Simulation summary

A Ga atom (neighbours O at 1.83, 1.85 and 1.85 Å; H at 1.71 Å; nearest metal In at 2.95 Å; 1.71 Å from the defect) at an O vacancy holding one H (charge +1; as H on metal; the missing O was bonded to 2 In, 1 Ga and 1 Zn; nearest metals Ga at 2.0 Å, In at 2.0 Å, In at 2.5 Å, Zn at 2.8 Å and Zn at 3.5 Å) in amorphous InGaZnO4 of low density (4.75 g/cm³) was studied in LAK on r2SCAN geometries (remark: such values missed their lab check; a learned potential made the glass), where its quadrupole interaction constant C_Q of the ⁷¹Ga nucleus equals 16.9 MHz and its asymmetry parameter of the nuclear quadrupole interaction equals 0.31.

Within RPBE on rescaled r2SCAN geometries, a freestanding 1.94 nm thick membrane with (100) surface orientation, made of RhAl (rhodium aluminide) (space group Pm-3m) (13-atomic-layer slab, Al termination on both surfaces, 300 K, current ∥ [011]) (remark: not checked against measurements) is found to have a ballistic conductance per unit width at E − EF = -0.2 eV of 11.2 G₀/nm, a ballistic conductance per unit width at E − EF = -0.1 eV of 12.4 G₀/nm, a ballistic conductance per unit width at E − EF = +0.1 eV of 15.5 G₀/nm and a ballistic conductance per unit width at E − EF = +0.2 eV of 17.5 G₀/nm.